DFT results

compound; space group; method; volume [Å³/atom]
TiO(IO3)2; Cmc21; r2SCAN+rVV10; 14.7